DFT results

formula & symmetry & functional & remark & enthalpy of formation [eV atom⁻¹] & observed \\
\hline
AgH$_4$WNS$_4$ & I$\bar{4}$, No. 82 & rev-vdW-DF2 & - & -0.4 & - \\
AlGaV$_2$O$_8$ & P$\bar{1}$, No. 2 & PBEsol & - & -2.4 & - \\
Ti3Ni3PtP4 & Cm & PBEsol & - & -0.8 & - \\
NbAgSi$_2$ & P4/nmm, No. 129 & OFR2 & - & -0.2 & - \\
TaMoC2 & P-6m2 & HSE06 & - & -0.2 & - \\
La$_3$Rh$_2$ZnGa$_2$ & Imm2, No. 44 & optB88-vdW & doubtful: it includes the strain energy of another functional's geometry & -0.6 & - \\
ZrPtSn$_2$S$_8$ & C2/m, No. 12 & PET-OMAD-S (machine-learned potential) & - & -0.7 & - \\
WRu$_3$ & Imm2, No. 44 & PET-OMat-S (machine-learned potential) & - & 0.0 & - \\
BaZnPbGa$_2$ & Imm2, No. 44 & HSE06 & - & -0.4 & - \\
Co$_5$Cu$_2$ & Immm, No. 71 & PET-OMat-S (machine-learned potential) & - & 0.1 & - \\
ZrCrP & Pnma & r2SCAN & - & -1.0 & - \\
CaIn$_2$S$_4$ & R3m, No. 160 & PET-OMAD-S+D3(BJ) (machine-learned potential) & - & -1.0 & - \\
PdAg$_6$ & R$\bar{3}$m, No. 166 & r2SCAN & - & 0.0 & - \\
Cs2CoSeSF & Cm & r²SCAN+rVV10 & - & -1.4 & - \\
Sc$_4$RhNi$_2$Zn & R$\bar{3}$m, No. 166 & PBEsol & - & -0.6 & - \\
PdAu6Al & I4/mmm & r²SCAN+D3(BJ)-ATM & - & -0.2 & - \\
V$_5$Al & C2/m, No. 12 & PET-OMat-S (machine-learned potential) & - & -0.1 & - \\
ZrNb3CrN5 & Imm2 & SevenNet-l3i5 (machine-learned potential) & - & -0.9 & - \\
MgGa2Te4 & P-42m & HSE06 & doubtful: it includes the strain energy of another functional's geometry & -0.6 & - \\
C5H5ClIP & P21/m & r²SCAN+D3(BJ)-ATM & - & 0.0 & - \\
C$_{10}$H$_{10}$Cl$_4$N$_2$Pt & C2/m, No. 12 & optB88-vdW & doubtful: it includes the strain energy of another functional's geometry & -0.2 & - \\
HfPt$_6$Ge$_6$ & P6/mmm, No. 191 & r2SCAN & - & -0.2 & - \\
NaVCoP$_2$ & I$\bar{4}$m2, No. 119 & MACE-MPA-0 (machine-learned potential) & - & -0.5 & - \\
BaHfSe$_3$ & P6$_3$/mmc, No. 194 & LAK & doubtful: it includes the strain energy of another functional's geometry & -1.8 & - \\
2H-NbS2 & P63/mmc & r²SCAN+D3(BJ) & doubtful: a label or description may not fit the structure that was computed & -1.3 & NbS2 (phase not stated): formation enthalpy = -356 kJ/mol (298.15 K) \\
Sc$_2$Co$_3$In & P6$_3$/mmc, No. 194 & r2SCAN & - & -0.3 & - \\
UPb$_2$ & Cmmm, No. 65 & r2SCAN & doubtful: it includes the strain energy of another functional's geometry & -0.1 & - \\
Ca$_4$P$_2$BrI & R$\bar{3}$m, No. 166 & PET-MAD-S 1.6 (machine-learned potential) & - & -1.8 & - \\
SmCuGe & Cmcm, No. 63 & PET-OMat-S (machine-learned potential) & - & -0.7 & - \\
K$_2$CdSnCl$_6$ & R3, No. 146 & PBEsol & - & -1.5 & - \\
Na$_5$Co$_2$S$_4$Br & I4mm, No. 107 & r2SCAN & doubtful: it includes the strain energy of another functional's geometry & -1.1 & - \\
LaTaO$_4$ & P$\bar{4}$m2, No. 115 & r2SCAN & - & -3.2 & - \\